First-principles data

* a-InGaZnO₄, Zn atom (neighbours O at 1.87, 1.99, 1.99 and 2.07 Å; nearest metal Ga at 2.93 Å; 2.57 Å from the defect) at interstitial H (charge 0; as H on metal; nearest metals Zn at 2.0 Å, Ga at 2.5 Å, Zn at 2.6 Å, Ga at 2.8 Å and Ga at 3.2 Å): LAK on r2SCAN geometries (remark: a learned potential made the glass; the structure isn't a minimum in HSE06; the isotropic part lacks core polarization; this form is never the stable one in HSE06) isotropic ⁶⁷Zn hyperfine coupling -10.5 MHz, principal ⁶⁷Zn hyperfine value (smallest in size) -10.1 MHz, principal ⁶⁷Zn hyperfine value (middle in size) -10.5 MHz, principal ⁶⁷Zn hyperfine value (largest in size) -11.0 MHz